Simulation summary

[r2SCAN] rhombohedral MgScTe2 (R3m, No. 160): E_f = -1.09 eV per atom
[HSE06] monoclinic Ag2HgO2 (C2/c, No. 15): theoretical minimum direct band gap = 1.53 eV, D_calc = 7.74 g/cm^3
[r2SCAN+U] monoclinic Ni9O10 (C2/m, No. 12): D_calc = 6.39 g/cm^3
[r2SCAN] orthorhombic Cs2LiMnO4 (Cmc2_1, No. 36): E_f = -1.97 eV per atom
[HSEsol] hexagonal TlLaSe2 (P6_3/mmc, No. 194): theoretical bandgap = 2.10 eV
[r2SCAN] Li2ZnB2O5 (Cm): magnetization M = 0.00 μ_B/atom
[HSE06+D3] GeSbH4Cl3 (P1): atomic volume = 18.5 A^3/atom
[r2SCAN] tetragonal CeRe4B4 (P4_2/n, No. 86): largest local moment = 0.62 μ_B, saturation magnetisation μ_0M_s = 0.10 T, magnitude of the spin polarisation of the Fermi-level density of states = 49 %, lowest energy among non-FM spin configurations, referenced to FM = 7 meV per magnetic atom
[r2SCAN] CrTiF5 (C2/c): saturation magnetisation μ_0M_s = 0.00 T, lowest energy among non-FM spin configurations, referenced to FM = -2 meV per magnetic atom; vs measured: saturation moment per atom 0.254 μB
[r2SCAN+rVV10] rhombohedral Li2CdI4 (R3m, No. 160): atomic volume = 33.4 A^3/atom
[G₀W₀@r2SCAN] triclinic Li8Tc6O25 (P1, No. 1): minimum over k of E_c(k) − E_v(k) in r2SCAN-based G0W0 = 3.95 eV, G₀W₀/r²SCAN gap difference E_g(direct) − E_g(fundamental) = 0.00 eV
[r2SCAN] Ta2Os3Be (P63/mmc): D_calc = 17.83 g/cm^3, cohesion energy = 7.56 eV per atom, density of states at the Fermi level = 0.57 per eV per atom
[r2SCAN+U] tetragonal Sr3FeRuO7 (I4mm, No. 107): largest local moment = 3.83 μ_B, saturation magnetisation μ_0M_s = 0.00 T, magnitude of the spin polarisation of the Fermi-level density of states = 0.0 %, lowest energy among non-FM spin configurations, referenced to FM = -22 meV per magnetic atom
[r2SCAN+U] orthorhombic AgFeO2 (Pna2_1, No. 33): D_calc = 5.84 g/cm^3, energy above the lowest-energy combination of other phases = 82 meV/atom; vs measured: AgFeO2 (delafossite, R-3m): density 6.39 g/cm³ (single crystal, Berman balance in toluene)
[r2SCAN+U] MnPd3O4 (P-43n): theoretical bandgap = 0.00 eV
[HSE06] tetragonal LiCaYF6 (I4_1/a, No. 88): theoretical minimum direct band gap = 9.80 eV